First-principles data

ordered Ta₀.₅Nb₀.₅P (space group Pc) by HSE03 (remark: doubtful: it includes the strain energy of another functional's geometry) => energy relative to the composition-weighted average of NbP and TaP in their I41md forms -0.921 meV atom⁻¹